Within r2SCAN-D4//ωB97X-D3(BJ), gaseous FeH(CO)4⁺ (singlet, cation of: tetracarbonylhydridoiron) is found to have an electronic energy of the triplet state with respect to the singlet state of 0.42 eV.